Computed values

With r²SCAN+rVV10, we obtain for a Cu_{Ni} center (site 3 of 3) in Ca2IrNi4Sb3 (calcium iridium nickel antimonide) (C222) (site fraction 1/12) a ΔE_sub of 0.22 eV.
Calculations on Be substituting for Cu (site 1 of 2) in Cu3Nb2O8 (P-1) (1 in 6) with SevenNet-l3i5 (machine-learned potential) (remark: not the ground state) yield a ΔE_sub of -3.35 eV.
Calculations on Hg substituting for Ag in Ag2ZnSnS4 (I-42m) (1 in 8) with r2SCAN yield a ΔE_sub of 0.97 eV.
Calculations on a Mn_{Cu} center (8-fold site) in intermetallic Sr5Cu3 (Fmmm) (site fraction 1/12) with r²SCAN+rVV10 yield a ΔE_sub of 0.45 eV.
Calculations on a Br_{Cl} center (next to 2 Cd and 2 Sr) in SrPbCdO2Cl2 (Cm) (site fraction 1/8) with r2SCAN yield a ΔE_sub of 0.37 eV.
Calculations on a Hg_{In} center in intermetallic ZnIn2 (Fm-3m) (site fraction 1/16) with HSE06 yield a ΔE_sub of 0.01 eV.
With PBEsol, we obtain for a Hf_{Zr} center (4-fold site) in Zr3Ge2 (zirconium germanide) (P4/mbm) (site fraction 1/18) a ΔE_sub of 0.16 eV.
Calculations on a Se_{P} center (site 1 of 2) in Ga3PAsSb (P3m1) (site fraction 1/8) with N12 (remark: doubtful) yield a ΔE_sub of 0.13 eV.
With PBEsol, we obtain for a Cu_{Pd} center (next to 3 Ag, 6 Pd and 5 Sc) in intermetallic Sc3Pd4Ag (R-3m) (site fraction 1/16) a ΔE_sub of 1.12 eV.
Calculations on a S_{As} center in Ga6P4AsSb (Pm) (site fraction 1/4) with LDA (remark: doubtful: it includes the strain energy of another functional's geometry) yield a ΔE_sub of -0.12 eV.
Calculations on Te substituting for S in orthorhombic AgCNS (Pnnm) (1 in 8) with optB88-vdW (remark: doubtful: it includes the strain energy of another functional's geometry) yield a ΔE_sub of 1.37 eV.
Calculations on an Er_{Al} center (site 2 of 5) in Ga3Al5N7P (P3m1) (site fraction 1/15) with PET-OMat-S (machine-learned potential) yield a ΔE_sub of 0.01 eV.
With BEEF-vdW, we obtain for Te substituting for Se (site 2 of 5) in Nb2Mo2S3Se5 (P3m1) (1 in 15) (remark: doubtful: it includes the strain energy of another functional's geometry) a ΔE_sub of 0.58 eV.
With HSE06, we obtain for a Mo_{Ta} center in Bi3TaO7 (bismuth tantalum oxide) (C2221) (site fraction 1/4) (remark: doubtful: it includes the strain energy of another functional's geometry) a ΔE_sub of 3.90 eV.
Calculations on an Al_{In} center (12-fold site) in Ca3In4Ge2 (calcium indium germanide) (P31m) (site fraction 1/12) with r²SCAN+rVV10 yield a ΔE_sub of 0.24 eV.
With HSE06, we obtain for a Cd_{Sb} center in a sheet of Cu2Sb2S5 (site fraction 1/8) (remark: doubtful: the cells may differ in a second way, such as a distortion that only some of them made, so their differences needn't come from the stated change) a ΔE_sub of -0.06 eV.